First-principles data

DFT-r2SCAN predicts that V2AlO6 [C2/m, No. 12] (in the V2InO6 lattice) has a near-E_F spin polarization of 100 % and a maximum site-projected spin moment of 0.552 Bohr magnetons.
OFR2 gives RbTiBr3 [P63/mmc, No. 194] (under biaxial strain of -2.4% in the (11-20) plane, other dimensions fixed) (remark: doubtful) a near-E_F spin polarization of 76.84 %.
HISS gives ScMn2 [Fd-3m, No. 227] a near-E_F spin polarization of -45.49 %.
DFT-PBEsol gives K3NiO2 [P42/mnm, No. 136] (-3% biaxial strain parallel to (110)) a near-E_F spin polarization of -98.06 %, a maximum site-projected spin moment of 0.753 Bohr magnetons, an energy difference ΔE with respect to the unstrained lattice of 9.567 meV per atom and an average in-plane stress (tensile positive) of -2.502 GPa.
MS0 gives LiFeO2 [I41/amd, No. 141] (↑↑ spin arrangement) a near-E_F spin polarization of -47.55 %.
r2SCAN+rVV10 gives Mn2Ga2Se5 [P-3m1] (remark: not the ground state; doubtful) a near-E_F spin polarization of 60.96 %.
OFR2 predicts that GaMnIr2 [P4/mmm, No. 123] (↑↑ spin arrangement) (remark: doubtful: the average over energy may be far from the value at the Fermi level itself, and can even change the other way) has a near-E_F spin polarization of 87.14 %.
OFR2 gives Sc3CoPt2 [P4/mmm, No. 123] (-0.75% biaxial strain parallel to (001)) (remark: doubtful) a near-E_F spin polarization of 1.55 % and a maximum site-projected spin moment of 1.065 Bohr magnetons.
DFT-r2SCAN gives FeCo4Pd8 [C2/m] (at 8 GPa) a near-E_F spin polarization of -62.17 % and a maximum site-projected spin moment of 3.359 Bohr magnetons.
r2SCAN-L gives VSe5 [Cmcm] (spins ferromagnetic) a near-E_F spin polarization of 36.18 % and a maximum site-projected spin moment of 1.166 Bohr magnetons.
DFT-PBEsol predicts that Ba2CoB2O6 [R-3m, No. 166] (under biaxial strain of +3.6% in the (0001) plane, other dimensions fixed) has a near-E_F spin polarization of -99.98 %, a maximum site-projected spin moment of 2.588 Bohr magnetons, an energy difference ΔE with respect to the unstrained lattice of 30.36 meV per atom and an average in-plane stress (tensile positive) of 10.63 GPa.
DFT-PBEsol predicts that Ti3Co2Cu2 [I4/mmm] (at 9 GPa) has a near-E_F spin polarization of -15.02 %.
DFT-PBEsol predicts that KReF6 [R-3m, No. 166] has a near-E_F spin polarization of 100 % and a maximum site-projected spin moment of 1.528 Bohr magnetons.
MGGAC predicts that PrNi5 [P6/mmm, No. 191] (+0.8% biaxial strain parallel to (0001)) (remark: doubtful) has a near-E_F spin polarization of -45.56 % and a maximum site-projected spin moment of 1.843 Bohr magnetons.
DFT-PBEsol gives LaIrCoO6 [P312] (at 4 GPa) a near-E_F spin polarization of 8.05 % and a maximum site-projected spin moment of 0.746 Bohr magnetons.
N12 predicts that La2Rh4CoBi3 [P-4m2, No. 115] (remark: doubtful) has a near-E_F spin polarization of -25.78 %.